{"formula": "In-Ga-Zn oxide (amorphous, 4:2:3 metal atomic ratio)", "case": "O atom (bonded to 2 In, 1 Ga and 1 Zn; 2.94 Å from the defect) at an O vacancy holding one H (charge -1; as H on metal; the missing O was bonded to 1 In, 1 Ga and 1 Zn; nearest metals Ga at 1.8 Å, Zn at 2.5 Å, In at 2.6 Å, Zn at 3.0 Å and In at 3.5 Å)", "xc": "HSE06 on r2SCAN geometries", "remark": "such values missed their lab check; a learned potential made the glass; it may ionize in a larger cell; metals trap two of the electrons, and in HSE06 such forms are almost never as stable as charge +1; the sign means little, as η is near 1", "quadrupole coupling C_Q of ¹⁷O [MHz]": 2.08}